Simulation summary

Formula, Space group, Method, ΔHf [eV atom⁻¹]
ordered Na₀.₅Li₀.₅SnI₃, "R3, #146", r²SCAN, -1.01
AlAgTi₆, "P6̄m2, #187", GGA-PBEsol, -0.10